Computed values

[optB88-vdW on rev-vdW-DF2 geometries] adsorbate-free Cu(110) surface, ordered monolayer of the phosphonic acid C12H27O3P (R-PO(OH)2 → RPO3H* + ½ H2, R = dodecyl), 3.72 molecules/nm², 1 per cell (remark: not checked against measurements; a thicker slab binds a little more weakly): energy change per molecule on reaction of the gas with the uncoated surface (negative if energy is released) = -3.34 eV
[BEEF-vdW on rev-vdW-DF2 geometries] bare α-Al2O3(1-102), ordered monolayer of the phosphonic acid C12H27O3P (R-PO(OH)2 → RPO3H* + H*, R = dodecyl, H* on a surface anion), 4.11 molecules per nm², 1 per cell (remark: not checked against measurements): energy change per molecule on reaction of the gas with the uncoated surface (negative if energy is released) = -4.14 eV
[BEEF-vdW on rev-vdW-DF2 geometries] H/Si(110) (1 ML, on-top sites), ordered monolayer of the alkyne C10H18 (Si-H* + R-C≡CH → Si-CH=CHR*, R = octyl), 3.19 molecules/nm², 2 per cell (remark: not checked against measurements): energy change per molecule on reaction of the gas with the uncoated surface (negative if energy is released) = -2.35 eV
[BEEF-vdW on rev-vdW-DF2 geometries] adsorbate-free Re(0001) surface, ordered monolayer of the amine C6H7N (R-NH2 → RNH2*, R = phenyl), 3.81 molecules/nm², 2 per cell (remark: not checked against measurements; not every molecule is bonded to the surface; a ring has leant over, and binds through its carbons): energy change per molecule on reaction of the gas with the uncoated surface (negative if energy is released) = -0.64 eV
[BEEF-vdW on rev-vdW-DF2 geometries] bare rutile TiO2(110), ordered monolayer of the phosphonic acid C7H9O3P (R-PO(OH)2 → RPO3H* + H*, R = benzyl, H* on a surface anion), 2.61 molecules per nm², 1 per cell (remark: not checked against measurements; sensitive to the slab's thickness): energy change per molecule on reaction of the gas with the uncoated surface (negative if energy is released) = -2.17 eV
[optB88-vdW on rev-vdW-DF2 geometries] adsorbate-free Au(111) surface, ordered monolayer of the amine C18H39N (R-NH2 → RNH2*, R = octadecyl), 3.92 molecules/nm², 2 per cell (remark: not checked against measurements; without the herringbone reconstruction; not every molecule is bonded to the surface): energy change per molecule on reaction of the gas with the uncoated surface (negative if energy is released) = -2.64 eV
[r²SCAN+rVV10 on rev-vdW-DF2 geometries] bare hexagonal La2O3(0001), ordered monolayer of the thiol C18H38S (R-SH → RS* + H*, R = octadecyl, H* on a surface anion), 4.99 molecules per nm², 2 per cell (remark: not checked against measurements; includes a rearrangement of the surface): energy change per molecule on reaction of the gas with the uncoated surface (negative if energy is released) = -2.28 eV
[BEEF-vdW on rev-vdW-DF2 geometries] bare WC(0001), ending in W, ordered monolayer of the phosphonic acid C6H7O3P (R-PO(OH)2 → RPO3H* + ½ H2, R = phenyl), 3.42 molecules/nm², 1 per cell (remark: not checked against measurements): energy change per molecule on reaction of the gas with the uncoated surface (negative if energy is released) = -2.40 eV, work function Φ of the uncoated substrate = 5.09 eV